methylated amorphous SiO2 with 2.8 Si-CH3/nm² and 1.4 OH/nm² (model of SiOCH), reaction C4H12NSi* + H2 → C4H13NSi + H* at a full inhibitor layer of bis(dimethylamino)dimethylsilane (bound by SiMe2(NMe2)2 + H* → SiC4H12N* + C2H7N; 0.7 per nm²), 1.45 nm² cell
functional: r2SCAN+rVV10
remark: this method missed its lab check on layers' densities and losses; one patch of a glass that a learned potential made; the slab may have a lower form
reaction barrier from the adsorbed state: 2.55 eV
apparent barrier (transition state vs. separated reactants): 2.50 eV
ΔE, separated reactants → adsorbed products: 1.07 eV
reaction energy including product desorption, relative to the separated reactants: 1.63 eV
energy cost of desorbing the volatile by-product: 0.56 eV

Si(111) covered by 1 ML F (one per top Si atom), etch step (*Si)3Si• + HCl(g) → (*Si)3SiCl + H(g) (the dangling bond taking Cl from HCl), 1.15 nm² cell
functional: r2SCAN+rVV10
remark: this method missed its lab check on barriers; semilocal DFT tends to lower or remove radicals' barriers
energy barrier from the adsorbed state: 0.79 eV
energy of the transition state relative to the isolated reactants: 0.56 eV
transition-state energy relative to the adsorbed products: 0.20 eV

Si3N4(0001) (beta phase) with surface concentrations of 6.0 × 10¹⁴ F/cm² and 6.0 × 10¹⁴ NH/cm², ligand transfer F* + SiCl4 → Cl* + SiFCl3, which hands Cl to a top Si atom (originally bonded to 3 N and 1 F), 1.50 nm² cell
functional: ωB97M-V//r2SCAN+rVV10
remark: r2SCAN+rVV10 missed its lab check on barriers
energy barrier from the adsorbed state: 2.38 eV
energy of the transition state relative to the isolated reactants: 1.97 eV
transition-state energy relative to the adsorbed products: 2.34 eV
overall barrier including desorption (largest rise from any state to a later one): 2.38 eV

Cl-passivated Si(001)-(2×1) with one Ge atom immediately below the reaction site, reaction H(g) + Cl* → HCl(g) (abstraction by a radical) at a surface Si atom, 2.36 nm² cell
functional: r2SCAN+rVV10
remark: this method missed its lab check on barriers
energy barrier measured from the adsorbed state: 0.24 eV
apparent activation energy (TS relative to the separated reactants): 0.19 eV
energy barrier of the reverse surface reaction, from adsorbed products: 0.73 eV
overall energy barrier including desorption (largest rise from any state to a later one): 0.24 eV